Simulation summary

r²SCAN+rVV10 predicts that C4H22Cl3O10Pr (P-1) has an effective hole mass parallel to a of 3.0 m_0.